{"formula": "NiIrCa", "sg": "C2/m, #12", "case": "neutral iridium-on-nickel antisite defect, 36-atom cell, from the pure elements", "xc": "HSE06", "remark": "doubtful: it includes the strain energy of another functional's geometry", "formation energy [eV]": -0.63}
{"formula": "MoWSTe3", "sg": "Pm, #6", "case": "neutral vacancy on the sulfur sublattice (next to 2 Mo and 1 W), 24-atom cell, from the pure elements", "xc": "PET-MAD-S 1.6 (machine-learned potential)", "remark": "doubtful: it includes the strain energy of another functional's geometry", "formation energy [eV]": 3.58}
{"formula": "Nb2MgS4", "sg": "Pnnm, #58", "case": "neutral niobium-on-magnesium antisite defect, 28-atom cell, from the pure elements", "xc": "HSE06", "remark": "doubtful: it includes the strain energy of another functional's geometry", "formation energy [eV]": 1.66}
{"formula": "Co2FeCr", "sg": "P4/mmm, #123", "case": "neutral cobalt-on-chromium antisite defect, 32-atom cell, from the pure elements", "xc": "PBEsol", "remark": "doubtful", "formation energy [eV]": 0.38}
{"formula": "Rh6In3B2Sn2", "sg": "P-62m, #189", "case": "neutral tin-on-indium antisite defect, 26-atom cell, from the pure elements", "xc": "HSE06", "remark": "doubtful: it includes the strain energy of another functional's geometry", "formation energy [eV]": -0.34}
{"formula": "Zr2N2O", "sg": "I4/mmm, #139", "case": "neutral vacancy on the nitrogen sublattice, 25-atom cell, from the pure elements", "xc": "optPBE-vdW", "remark": "doubtful: it includes the strain energy of another functional's geometry", "formation energy [eV]": 3.86}
{"formula": "NbCs2Br2I4", "sg": "I4/mmm, #139", "case": "neutral bromine self-interstitial, 36-atom cell, from the pure elements", "xc": "PBEsol", "formation energy [eV]": -0.09}
{"formula": "Sn2Si6C7Ge", "sg": "Cm, #8", "case": "neutral vacancy on the silicon sublattice (site 6 of 6), 32-atom cell, from the pure elements", "xc": "r2SCAN", "remark": "doubtful: the cell, or its vacuum, may be too small for this result", "formation energy [eV]": 5.58}
{"formula": "Y4Au3Al", "sg": "Pmm2", "case": "neutral Au-on-Y antisite (next to 4 Al and 3 Au), 32-atom cell, from the pure elements", "xc": "PET-MAD-S 1.6 (machine-learned potential)", "formation energy [eV]": 0.72}
{"formula": "Hf4SSe5Te2", "sg": "P3m1, #156", "case": "neutral vacancy on the hafnium sublattice (site 2 of 4), 36-atom cell, from the pure elements", "xc": "rev-vdW-DF2", "formation energy [eV]": 4.41}
{"formula": "Ca3ZrTa3N8", "sg": "R-3m", "case": "neutral Ca vacancy, 30-atom cell, from the pure elements", "xc": "PET-OMAD-S (machine-learned potential)", "formation energy [eV]": 3.02}
{"formula": "MgAg6Al", "sg": "P-6m2", "case": "neutral Ag vacancy (site 2 of 2), 24-atom cell, from the pure elements", "xc": "HSE06", "remark": "doubtful: it includes the strain energy of another functional's geometry", "formation energy [eV]": 0.78}
{"formula": "ordered GaP0.375As0.625", "sg": "Cm, #8", "case": "neutral vacancy on the arsenic sublattice (site 2 of 5), 32-atom cell, from the pure elements", "xc": "r2SCAN+D3(BJ)-ATM", "formation energy [eV]": 3.49}
{"formula": "GaAuAg2F6", "sg": "C2/m, #12", "case": "neutral vacancy on the fluorine sublattice (2-fold site), 30-atom cell, from the pure elements", "xc": "SOGGA", "remark": "doubtful: it includes the strain energy of another functional's geometry", "formation energy [eV]": 3.71}
{"formula": "NbHf2Ge", "sg": "P4/mmm, #123", "case": "neutral hafnium-on-germanium antisite defect, 32-atom cell, from the pure elements", "xc": "r2SCAN", "formation energy [eV]": 2.23}
{"formula": "TaMnBa4O8", "sg": "Cmmm, #65", "case": "neutral vacancy on the oxygen sublattice (next to 1 Mn and 1 Ta), 28-atom cell, from the pure elements", "xc": "r2SCAN", "formation energy [eV]": 5.46}
{"formula": "Sr5BiAs2", "sg": "I4/mcm", "case": "neutral Sr vacancy (3-fold site), 32-atom cell, from the pure elements", "xc": "BEEF-vdW", "remark": "doubtful: it includes the strain energy of another functional's geometry", "formation energy [eV]": 1.52}
{"formula": "Co2NiCuAl4", "sg": "P4/mmm", "case": "neutral Al vacancy, 32-atom cell, from the pure elements", "xc": "r2SCAN", "remark": "doubtful: it includes the strain energy of another functional's geometry", "formation energy [eV]": 2.67}
{"formula": "AgSr2LiO4", "sg": "P4/mmm, #123", "case": "neutral silver-on-lithium antisite defect, 32-atom cell, from the pure elements", "xc": "r2SCAN", "formation energy [eV]": 3.17}
{"formula": "InAl7P3As5", "sg": "Cm", "case": "neutral As vacancy (site 3 of 5), 48-atom cell, from the pure elements", "xc": "LDA", "remark": "doubtful: it includes the strain energy of another functional's geometry", "formation energy [eV]": 4.40}
{"formula": "ordered In0.25Al0.75P", "sg": "P-4m2, #115", "case": "neutral indium-on-aluminum antisite defect (site 2 of 4), 32-atom cell, from the pure elements", "xc": "r2SCAN", "formation energy [eV]": 0.85}
{"formula": "CrLa3BeS7", "sg": "P63, #173", "case": "neutral oxygen interstitial, 24-atom cell, from the pure elements", "xc": "PBEsol", "remark": "not the ground state", "formation energy [eV]": -1.26}
{"formula": "Mo2WSe6", "case": "neutral molybdenum-on-selenium antisite defect (next to 2 Mo and 1 W) in a sheet, 27-atom cell, from the pure elements", "xc": "LAK", "remark": "doubtful: it includes the strain energy of another functional's geometry", "formation energy [eV]": 4.23}
{"formula": "Ti4WC4N", "sg": "R-3m", "case": "neutral W vacancy, 40-atom cell, from the pure elements", "xc": "r2SCAN+SOC", "remark": "doubtful: it includes the strain energy of another functional's geometry", "formation energy [eV]": 3.63}
{"formula": "YbPdBi", "sg": "F-43m", "case": "neutral Yb interstitial, 24-atom cell, from the pure elements", "xc": "MS-PBEl", "remark": "doubtful: it includes the strain energy of another functional's geometry", "formation energy [eV]": -1.41}
{"formula": "CaLa2Se4", "sg": "P2/m", "case": "neutral H interstitial, 28-atom cell, from the pure elements", "xc": "optPBE-vdW", "remark": "doubtful: it includes the strain energy of another functional's geometry", "formation energy [eV]": 1.35}
{"formula": "MgRbBO3", "sg": "P213, #198", "case": "neutral vacancy on the magnesium sublattice, 24-atom cell, from the pure elements", "xc": "r2SCAN", "formation energy [eV]": 9.07}
{"formula": "V3W5", "sg": "P4/mmm", "case": "neutral V vacancy (site 1 of 2), 32-atom cell, V-rich", "xc": "r2SCAN", "formation energy [eV]": 4.43}
{"formula": "Cu2MnTeO6", "sg": "R3, #146", "case": "neutral manganese-on-tellurium antisite defect, 40-atom cell, from the pure elements", "xc": "LDA", "remark": "doubtful: it includes the strain energy of another functional's geometry", "formation energy [eV]": -1.23}
{"formula": "Ti2Si3", "sg": "Fmmm, #69", "case": "neutral hydrogen interstitial, 30-atom cell, Si-rich", "xc": "LDA", "remark": "doubtful: it includes the strain energy of another functional's geometry", "formation energy [eV]": 0.09}
{"formula": "Mo2W2P5As3", "sg": "Cm, #8", "case": "neutral molybdenum-on-tungsten antisite defect (next to 3 As and 4 P), 36-atom cell, from the pure elements", "xc": "rev-vdW-DF2", "remark": "doubtful: it includes the strain energy of another functional's geometry", "formation energy [eV]": -0.54}
{"formula": "Mg7Sb", "sg": "P-6m2, #187", "case": "neutral magnesium-on-antimony antisite defect, 48-atom cell, Mg-rich", "xc": "LDA", "remark": "doubtful: it includes the strain energy of another functional's geometry", "formation energy [eV]": 0.12}